## amorphous-phase InGaZnO$_{4}$, O atom (neighbours Ga at 1.83 Å (which has 4 O), Zn at 1.91 Å (3 O), In at 2.03 Å (3 O); 2.98 Å from the defect) at an O vacancy holding one H (charge 0; as H on metal; the missing O was bonded to 3 In and 1 Zn; nearest metals In at 2.1 Å, Zn at 2.3 Å, In at 2.5 Å, In at 2.8 Å and Ga at 3.0 Å)
LAK on r2SCAN geometries results
remark: a learned potential made the glass; this form is never the stable one in HSE06
atomic s spin population ρ$_{s}$ in the PAW sphere: 0.004 electrons
l = 1 projected spin population in the atom's PAW augmentation sphere: 0.061 electrons